Simulation summary

| Compound | Space group | Theory | D(E) averaged from about 0.2 eV below to about 0.2 eV above EF [states/eV per atom] | Mean magnitude of the group velocity on the Fermi surface [10⁵ m/s] |
|---|---|---|---|---|
| AuCuCoSn | P3m1 | LDA | 0.621 | 3.518 |